H$_2$ on acac-precovered Mo(321) (2.4 acac/nm²) (1.67 nm² cell, acac: acetylacetonate) was studied in RPBE//rev-vdW-DF2 (remark: the same calculation in rev-vdW-DF2 missed its lab check on clean surfaces; it may split as it lands; the clean surface's cell may differ in width), where its coverage-induced change in adsorption energy from the clean surface (positive if weaker) equals 0.16 eV. Al(CH3)3 adsorbed on Ru(0001) precovered with 2.5 acac per nm² (1.59 nm² cell, acac: acetylacetonate) was studied in optB88-vdW//rev-vdW-DF2 (remark: the same calculation in rev-vdW-DF2 missed its lab check on clean surfaces; an adsorbed state may be short-lived; the clean surface's cell may differ in width; it binds differently on the clean surface), where its coverage-induced change in adsorption energy from the clean surface (positive if weaker) equals 0.28 eV. adsorbed Rh(C$_2$H$_4$)$_2$(acac) on rhodium (111) carrying 15.9 Zn adatoms/nm² (1.57 nm² cell, acac: acetylacetonate) was studied in r2SCAN+rVV10//rev-vdW-DF2 (remark: the same calculation in rev-vdW-DF2 missed its lab check on clean surfaces; it may split as it lands; the slab's lower magnetic state isn't used; it binds differently on the clean surface), where its coverage-induced change in adsorption energy from the clean surface (positive if weaker) equals 2.11 eV. Within r2SCAN+rVV10//rev-vdW-DF2, H$_2$ adsorbed at Ir(111) with 2.5 nm⁻² of pre-adsorbed Me-amd (1.61 nm² cell, Me-amd: N,N'-dimethylacetamidinate) (remark: the same calculation in rev-vdW-DF2 missed its lab check on clean surfaces; the clean surface's cell may differ in width) is found to have a coverage-induced change in adsorption energy from the clean surface (positive if weaker) of -0.04 eV.